Simulation summary

compound  theory  result
hexagonal CdSe (11-20)/monoclinic Zn₃Mo₂O₉ (001)  r²SCAN+rVV10 with HSE06 band edges  band offset VBM(CdSe) − VBM(Zn₃Mo₂O₉) 1.32 eV; band offset CBM(CdSe) − CBM(Zn₃Mo₂O₉) -1.63 eV
P21 HfZrO4(001) [ferroelectric hafnia (100)] on Fm-3m Xe(111)  r²SCAN+rVV10 with HSE06 band edges  band offset VBM(HfZrO₄) − VBM(Xe) -0.644 eV; band offset CBM(HfZrO₄) − CBM(Xe) -1.89 eV